hexagonal YNi$_3$Cu$_2$ (P6/mmm) was studied in r2SCAN meta-GGA, where its average QTAIM atomic volume of Y equals 14.4 Å³, its average QTAIM atomic volume of Ni equals 13.9 Å³ and its average QTAIM atomic volume of Cu equals 12.8 Å³.
Within r2SCAN+U, orthorhombic MnV$_2$SbO$_8$ (Cmmm) is found to have an electron effective mass of 1.20 m0.